First-principles data

Formula; Space group; Case; Method; Remark; Result
aluminium; Fm-3m; Ru randomly substituted for Al, c = 12.0/100 per lattice site; GGA-PBEsol; -; "smallest nearest-neighbour separation between ruthenium atoms 2.90 Å; smallest separation between any ruthenium atom and its nearest aluminum neighbour 2.49 Å; smallest nearest-neighbour separation between aluminum atoms 2.54 Å"
HCl-induced splitting of ScCl2(H2O)-OSc(OH)2(H2O) (Sc2O3 model cluster) at its Sc–O bond under aqueous conditions; -; 1 M pre-complexed etchant, +3 explicit H2O, new metal-ligand bond forms first; ωB97M-V/SMD//B3LYP-D4; "this method missed its lab check; includes the metal's uptake of water; the metal may hold too few waters; forms with a further bridge, which can be much lower, were left out"; "electronic energy ΔE of the prereaction complex referenced to the free reactants -206.8 kJ mol⁻¹; E_el(TS1, Sc-Cl formation) − E_el(separated reactants) -186.1 kJ mol⁻¹; electronic energy of the intermediate (bond intact, new non-water ligand on the metal) relative to separated reactants -222.8 kJ mol⁻¹; electronic energy of TS2 (Sc-O bond cleavage) relative to the separated reactants -158.4 kJ mol⁻¹; product complex (PC) electronic energy relative to infinitely separated reactants -176.4 kJ mol⁻¹"
amorphous indium gallium oxide with an atomic In:Ga ratio of 1:2; -; "Ga atom (with a share of the trapped electrons; neighbours O at 1.85, 1.90 and 1.96 Å; nearest metal In at 2.70 Å; 1.51 Å from the defect) at an O vacancy (charge 0; the missing O was bonded to 1 In and 2 Ga; nearest metals Ga at 1.5 Å, In at 1.9 Å, Ga at 2.4 Å, In at 3.2 Å and Ga at 3.6 Å)"; r2SCAN ΔSCF; "not checked against measurements; a learned potential made the glass"; Ga 2p binding energy relative to the average for gallium in the defect-free film -0.40 eV
Si0.5Ge0.5(100) with every dimer's Si capped by OH and its Ge by H, the OH groups on alternate sides of the row; -; band of the Ge-H stretch of GeH bonded to three Si (one mode per cell) at the reacting site after the step O-H* + HfCl4 → O-HfCl3* + HCl, cell area 1.2 nm²; rev-vdW-DF2; "one random arrangement of the alloy; the product may have lower forms"; harmonic frequency 2001 cm⁻¹
oxygen-vacancy–chlorine complex near the interface of o-Hf0.5Zr0.5O2(100) grown on a-SiO2; -; 0.7 Å deep in the o-phase Hf0.5Zr0.5O2, relative to interface 1; HISS; "one site in one model; a lower state of another sort isn't counted; not checked against measurements"; "binding energy (positive if bound) relative to a free Cl atom (Fermi level at the VBM of orthorhombic Hf0.5Zr0.5O2) -1.85 eV; binding energy (positive if bound) relative to a free Cl atom (Fermi level at mid-gap of orthorhombic Hf0.5Zr0.5O2) 1.38 eV"
α-AlF3(01-12) at the hexacoordinated surface site; -; ligand transfer F* + HBr → Br* + HF, which hands Br to a top Al atom (originally bonded to 6 F), 1.92 nm² surface cell; RPBE//r2SCAN+rVV10; not checked against measurements; "adsorption energy E_ads prior to reaction, with negative values for exothermic adsorption -0.25 eV; ΔE_rxn (separated reactants → separated products) 0.48 eV; reaction energy to the adsorbed products, referenced to the separated reactants, excluding desorption -0.35 eV; reaction energy of the product desorption step 0.83 eV"
Ge(100)-(2×1) surface made up of H–Ge–Ge–OH dimers with all OH groups on one side of the row; -; "band of the C-H stretch of CH2 bonded to C and N (mixed with the symmetric C-H stretch of CH3 bonded to N; the lower in wavenumber of 2 such; one mode per cell) at the reacting site after the step O-H* + Hf(NEtMe)4 → O-Hf(NEtMe)3* + HNEtMe, cell area 1.3 nm²"; rev-vdW-DF2; "not checked against measurements; the product may have lower forms"; absolute IR intensity A per cell (E-field perpendicular to the surface) 0.8 km/mol
fluorinated (110) face of rutile-phase GeO2 carrying 5.6 terminal and 5.6 bridging fluorine atoms per square nanometer, after exchange of 3.7 oxygen atoms per square nanometer for 2 F apiece; -; 1.07 nm² surface cell; r2SCAN+rVV10; "a rebuilt layer, which a real surface needn't reach; sensitive to the slab's thickness"; broken backbonds per supercell 8
bixbyite yttrium sesquioxide; -; complex formed by a Zr-on-Y substitution and a Si-on-Y substitution (Zr_Y–Si_Y), charge +1, spin 1/2, on the Y site with 6 O at a mean 2.28 Å and the Y site with 6 O at a mean 2.28 Å, about C1 symmetry, nucleus: Zr with 6 O at 2.05 to 2.76 Å, part of the defect and with the most spin; DD-PBE0 on HSE06 geometries; "hardly checked against measurements for such a metal; this charge is never the stable one; the orbital term is left out, and may be large; the isotropic part lacks core polarization"; ⁹¹Zr anisotropic hyperfine coupling constant b (A∥ = a + 2b) -13.0 MHz
ordered Mg0.25Zn0.75Se; P-43m; Ni-on-Mg substitution (Ni_Mg), atomically ordered alloy; r²SCAN; -; "minimum Ni–Se interatomic distance in charge state +1 2.38 Å; displacement of Ni from the lattice site in charge state +1 0.01 Å; minimum Ni–Se interatomic distance in charge state 0 2.41 Å; displacement of Ni from the lattice site in charge state 0 0.14 Å; minimum Ni–Se interatomic distance in charge state -1 2.40 Å; displacement of Ni from the lattice site in charge state -1 0.02 Å"
AlH3(N(CH3)3) on the F-covered Ru(0001) surface (11.8 F nm⁻²); -; surface cell area 1.02 nm²; optB88-vdW//rev-vdW-DF2; "the same calculation in rev-vdW-DF2 missed its lab check on clean surfaces; an adsorbed state may be short-lived; it may split as it lands"; E_ad (negative = bound) -4.20 eV
polar Pca2₁ phase of Hf0.5Zr0.5O2 with 6.25 cat.% Sn; -; (111) thin film under +2% biaxial strain, one quasirandom Hf15Zr15Sn2O64 supercell; r2SCAN+rVV10; -; "average Z*_Born(Sn) 4.50 e; average Z*_Born(Hf) 5.24 e; average Z*_Born(Zr) 5.31 e; average Z*_Born(O) -2.61 e"